Calculated properties

1. Sb_n cluster (n = 2) on silylated α-cristobalite SiO2(101) (OSiMe3 coverage 2.4 nm⁻², OH coverage 2.4 nm⁻²), putative global minimum, unreacted with the surface: HSE06+D3(BJ)//r²SCAN+rVV10 (remark: the same calculation in r2SCAN+rVV10 missed its lab check; an atom lies within the surface; may include a change of the surface itself; includes the cost of raising sunken adatoms to the surface) cluster binding energy per atom vs. separated adatoms on the surface (positive = bound) 1.29 eV, E_(N−1) + E1 − EN (adsorbed clusters and isolated adatom) 2.57 eV
2. metathesis reaction HfH2F2 + AlH3 → HfH3F + AlH2F in the gas phase: ωB97X-D3(BJ) length of the first reactant's hafnium–fluorine bond undergoing reaction 1.89 angstrom, Hf-F Mayer BO (reacting bond, reactant 1) 1.01, Hirshfeld charge of Hf in the first reactant 0.87 e, length of the reacting Al–H bond in the second reactant 1.59 angstrom, Mayer bond order of the reacting Al-H bond in the second reactant 0.95, Al Hirshfeld charge (reactant 2) 0.49 e
3. amorphous Al2O3 with a surface OH density of 7.2 nm⁻², N atom (bonded to C and Ta; accepting an H bond from O) of intact adsorbed Ta(NtBu)(NEt2)3, coverage = 0.45/nm2: PBEsol ΔSCF on r²SCAN+rVV10 geometries (remark: not checked against measurements; one small patch, and a learned potential made the glass; the surface is metastable, as it has a lower form; at best metastable, as a reacted form is lower) core-level N 1s binding-energy shift (relative to N bonded to C and Ta in gaseous Ta(NtBu)(NEt2)3) -0.52 eV
4. the aqueous equilibrium [TiCl(H2O)5]²⁺ ⇌ [TiCl(OH)(H2O)4]⁺ + H⁺: LC-ωPBE-D3(BJ)/SMD//B3LYP-D4 with no outer waters and a literature proton hydration energy (remark: the same calculation in ωB97M-V/SMD missed its lab check; the method's mean absolute error on like measurements is 4.1 log units) pK_a at 25 °C -1.3
5. hydroxylated monoclinic ZrO2 (-111) facet with 4.5 μ-OH groups per nm², C atom (bonded to 3 H and C; one of 2 alike) of intact adsorbed Hf(MeCp)2Me(OMe), coverage = 0.75/nm2: HSE06 ΔSCF on r²SCAN+rVV10 geometries (remark: its lab check passed, but had no case like this) binding energy Eb of the carbon 1s level with respect to the vacuum level of the surface without adsorbates (calibrated to one measured line) 289.81 eV
6. 1 ML H(fcc)/Ru(0001), C atom (bonded to 3 H and C; one of 3 alike) of intact adsorbed (3-aminopropyl)triethoxysilane, coverage = 0.63/nm2: RPBE ΔSCF on r²SCAN+rVV10 geometries (remark: its lab check passed, but had no case like this; at best metastable, as a reacted form is lower) BE(C 1s) relative to the Fermi edge with single-line experimental calibration 284.92 eV
7. hexagonal La2O3 (P-3m1), N on O's site next to N on O's site, charge +3, spin 1/2, on the O site with 4 La at a mean 2.39 Å and the O site with 4 La at a mean 2.39 Å, about Ci symmetry, nucleus: N with 1 N at 1.18 Å and 4 La at 2.58 to 2.99 Å, part of the defect and with the most spin, mean of 2 alike: HSE06 smallest-magnitude principal value of the ¹⁴N hyperfine tensor -15.9 MHz, intermediate-magnitude principal value of the ¹⁴N hyperfine tensor -16.5 MHz, ¹⁴N HFC tensor principal value of greatest magnitude 51.7 MHz, core spin-polarisation contribution to the ¹⁴N Fermi contact term -21.7 MHz
8. PtF4 on Pt(111): RPBE//rev-vdW-DF2 (remark: the same calculation in rev-vdW-DF2 missed its lab check) surface binding energy of the adsorbate, Eb (negative if bound) -1.48 eV, formation energy, ΔE_form, using solid Pt, HF gas and H2 gas as references 3.92 eV